{"formula": "gas-phase reaction Sb(NHMe)3 → SbH(NHMe)2 + HN=CH2", "xc": "CCSD(T)//PBE0-D3(BJ)", "remark": "not checked against measurements", "reaction enthalpy at 298 K [kJ/mol]": 115.8}
{"formula": "the gas-phase reaction Ga(NMe2)3 + H2O → Ga(NMe2)2(OH) + HNMe2", "xc": "PBE0-D3(BJ)", "magnitude of the transition state's imaginary frequency [cm-1]": 838, "O-H distance in the transition state (breaking bond) [Å]": 1.143, "Ga-N distance in the transition state (breaking bond) [Å]": 1.965, "N-H distance in the transition state (forming bond) [Å]": 1.396, "Ga-O distance in the transition state (forming bond) [Å]": 2.073}
{"formula": "pristine (110) facet of GaP", "case": "reaction AsH3(g) → AsH2* + H* (dissociative adsorption; AsH2 goes to the Ga atom and H to the P atom) at two bonded surface atoms (bare Ga and bare P), 1.25 nm² surface cell", "xc": "transition-state theory on HSE06-D3(BJ)//r2SCAN+rVV10", "remark": "r2SCAN+rVV10 missed its lab check on barriers", "log10 of the rate of crossing the barrier in s⁻¹ (from the gas at 1 Torr, per free site, 400 °C)": 0.7, "log10 of the rate of crossing the barrier in s⁻¹ (from the gas at 1 Torr, per free site, 550 °C)": 1.1, "log10 of the rate of crossing the barrier in s⁻¹ (from the gas at 1 Torr, per free site, 700 °C)": 1.5, "log10 of the rate constant of crossing the barrier in s⁻¹ (from the adsorbed state, 400 °C)": 4.8, "log10 of the rate constant of crossing the barrier in s⁻¹ (from the adsorbed state, 550 °C)": 6.2, "log10 of the rate constant of crossing the barrier in s⁻¹ (from the adsorbed state, 700 °C)": 7.3}
{"formula": "F on O's site in amorphous In-Ga oxide (In:Ga = 1:5)", "case": "at an O site originally bonded to Ga at 1.87 Å, Ga at 1.94 Å, In at 2.16 Å, Fermi level at the conduction band minimum, against ½F2 and ½O2", "xc": "HSE06", "remark": "a learned potential made the glass; not checked against measurements; one site in one model", "formation energy (charge +1) [eV]": -0.06, "formation energy (charge -1) [eV]": -0.33}
{"formula": "an isolated pair of neutral Ti and Te atoms", "case": "lowest electronic state found, classical scattering by the repulsive part of the potential, by centre-of-mass energy", "xc": "scalar-relativistic r2SCAN", "remark": "not checked against measurements", "momentum-transfer cross section (at 100 eV) [Å²]": 4.75, "momentum-transfer cross section (at 300 eV) [Å²]": 2.88, "momentum-transfer cross section (at 1000 eV) [Å²]": 1.47, "momentum-transfer cross section (at 3000 eV) [Å²]": 0.749}
{"formula": "gas-phase reaction CH3CHCHC(CH3)O → CH3CHCHCO + CH3", "xc": "a collision-limit estimate on CCSD(T)//PBE0-D3(BJ) with Lindemann falloff", "remark": "not checked against measurements", "log10 of an upper bound on the rate constant in s⁻¹ (300 °C, in 100 Pa of N2)": -13.4}
{"formula": "H-covered Si(100)-p(2×1) with all dimers doubly occupied (one H per dimer Si)", "case": "surface Si atom (bonded to H and 2 Si, and to O of the adsorbate; 0.1 Å above the adsorbate-free surface's top heavy atom) beside reacted SO2 (inserted into a surface Si-Si bond), 0.85 nm⁻² coverage", "xc": "r2SCAN ΔSCF on r2SCAN+rVV10 geometries", "remark": "its lab check passed, but had no case like this; other products may be lower", "core-level Si 2p3/2 binding energy (from the vacuum level of the adsorbate-free surface, calibrated to one measured line) [eV]": 105.05, "core-level Si 2p3/2 binding-energy shift (relative to the substrate's own line) [eV]": 1.20, "initial-state part of the Si 2p3/2 shift (relative to the substrate's own line) [eV]": 0.61, "final-state (screening) part of the Si 2p3/2 shift (relative to the substrate's own line) [eV]": 0.59}
{"formula": "aqueous conversion of [Mn(C2H8N2)(H2O)4]²⁺ (octahedral, sextet, ligand bound by 2 amine N) to [Mn(C2H8N2)(H2O)3]²⁺ (trigonal bipyramidal, sextet, ligand bound by 2 amine N)", "case": "balanced by liquid water; ligand, in any protonation state: ethylenediamine", "xc": "LC-ωPBE-D3(BJ)/SMD//B3LYP-D4 with no outer waters", "remark": "not checked against measurements", "standard Gibbs energy change at 25 °C [kJ/mol]": 10.2}